Calculated properties

monoclinic ordered HgS0.5Se0.5 (#8) was studied in Stillinger-Weber (force field), where its cell volume per atom equals 26.6 A^3/atom.

Within LDA, orthorhombic Mn2CoNi (#47) ((001) in-plane biaxial strain of +2%, no out-of-plane cell relaxation) is found to have a total magnetic moment per atom of 0.00 μB/atom.